Calculated properties

BaLaZn4 in P6/mmm, #191, Ca replacing Ba (Ca(Ba)), doped with 11.1% calcium by WC → mean density of states in a window of roughly ±0.4 eV centred on EF 0.747 states/eV per atom
SnBiSe in P3m1, #156 by r²SCAN+rVV10 → calculated HOMO-LUMO energy gap ΔEHL 0.163 eV
(11-20)-oriented ordered Rb0.5K1.5NaAs surface in P3m1, #156, 5.3 Å thick layer by r²SCAN → IP 2.23 eV
Ta7Mo in Pmmm, #47, vanadium replacing Ta (site 4 of 5), substitution level 1/28 by PET-MAD-S 1.6 (machine-learned potential) → substitutional energy 0.13 eV
WMoTe4 in Pmn21 by rev-vdW-DF2 → mean atomic volume 25.9 Å^3/atom
Mg3BeC2 in Pn-3m, #224 by PBEsol+D3(BJ) (remark: doubtful: it includes the strain energy of another functional's geometry) → mixing enthalpy with respect to Fm-3m Mg2C and Fm-3m Be2C 212.0 meV atom⁻¹
ordered Mg0.5Zn0.5S0.625Se0.375 in P3m1, #156 by r²SCAN → a-axis length 3.976 Å, cell parameter along the c axis 26.09 Å
HfSiO4 in I41/amd, #141 by r²SCANh → calculated widest band gap in the vicinity of the Fermi level 7.004 eV, calculated HOMO-LUMO energy gap ΔEHL 7.004 eV [observed: HfSiO4 (amorphous): band gap = 6.0 eV]